Calculated properties

GGA-PBEsol predicts that hexagonal TaAl₂ (No. 191) has a mean density of states in a window of roughly ±0.2 eV centred on EF of 0.697 states/eV per atom and a ⟨vF⟩ of 3.769 10⁵ m/s.
SG4 predicts that cubic NaCa₄B₃N₆ (No. 229) has a reciprocal of the direction-averaged inverse hole effective mass of 0.772 m_e, an arithmetic mean of the Voigt and Reuss shear moduli of 48.78 GPa, a VRH Young's modulus of 123.6 GPa, an elastic stiffness constant C11 of 203.1 GPa and an elastic stiffness constant C12 of 31.16 GPa.
r²SCAN predicts that rhombohedral PdNi₂Sn₄ (No. 166) (at 12 gigapascals) has a volume change of -8.352 %.
r²SCAN predicts that cubic V₆CuAu (No. 200) (remark: doubtful) has a mean density of states in a window of roughly ±0.2 eV centred on EF of 1.242 states/eV per atom.